| crystal | space group | method | remark | E_mix (ref. GaAlS₃ and GaAlSe₃, both Cm) [meV per atom] |
|---|---|---|---|---|
| Ga2Al2Se5S | Cm | rev-vdW-DF2 | doubtful: it includes the strain energy of another functional's geometry | 4.706 |
| monoclinic Ga₂Al₂Se₃S₃ | Cm | rev-vdW-DF2 | doubtful: it includes the strain energy of another functional's geometry | 6.167 |